{"compound": "PdAl6Ge2", "space_group": "#157", "system": "neutral germanium-on-aluminum antisite (GeAl) (11-fold site), 27-atom supercell, referenced to the pure elements", "method": "GGA-PBEsol", "defect formation energy [eV]": 0.38}
{"compound": "MnIn2SnO6", "space_group": "#148", "system": "neutral interstitial copper (Cu_i), 30-atom supercell, referenced to the pure elements", "method": "GGA-PBEsol", "remark": "not the ground state", "defect formation energy [eV]": 2.23}
{"compound": "PdCu2In", "space_group": "#123", "system": "neutral palladium-on-indium antisite (PdIn), 32-atom supercell, referenced to the pure elements", "method": "GGA-PBEsol", "remark": "doubtful", "defect formation energy [eV]": 0.00}
{"compound": "Hf8Ga2C3N3", "space_group": "P-3m1", "system": "neutral C interstitial, 48-atom cell, from the pure elements", "method": "r²SCAN", "defect formation energy [eV]": 2.05}
{"compound": "ScGeSe", "space_group": "#129", "system": "neutral germanium vacancy (VGe), 24-atom supercell, referenced to the pure elements", "method": "HSE06", "remark": "doubtful: it includes the strain energy of another functional's geometry", "defect formation energy [eV]": 0.76}
{"compound": "CrNi14Ga", "space_group": "#123", "system": "neutral nickel vacancy (VNi) (site 3 of 5), 32-atom supercell, referenced to the pure elements", "method": "GAM", "remark": "doubtful: it includes the strain energy of another functional's geometry", "defect formation energy [eV]": 2.11}
{"compound": "Ga5AlPSb5", "space_group": "#1", "system": "neutral aluminum-on-antimony antisite (AlSb) (site 2 of 5), 24-atom supercell, referenced to the pure elements", "method": "r²SCAN+rVV10", "remark": "doubtful", "defect formation energy [eV]": 1.51}
{"compound": "Al5P4Sb", "space_group": "I-4", "system": "neutral Sb vacancy, 40-atom cell, from the pure elements", "method": "r²SCAN", "defect formation energy [eV]": 3.94}